DFT results

amorphous InGaZnO4, In atom (neighbours O at 2.11, 2.12, 2.20 and 2.24 Å; H at 1.78 Å; nearest metal Zn at 3.01 Å; 1.78 Å from the defect) at an O vacancy holding one H (charge -1; as H on metal; the missing O was bonded to 2 In and 1 Zn; nearest metals In at 2.0 Å, In at 2.1 Å, Zn at 2.4 Å, Ga at 2.8 Å and Ga at 2.9 Å) / DFT-r2SCAN (remark: such values missed their lab check, which had only other elements; a learned potential made the glass; metals trap two of the electrons, and in HSE06 such forms are almost never as stable as charge +1) / ¹¹⁵In NQCC (C_Q) 305 MHz / quadrupole asymmetry parameter η 0.32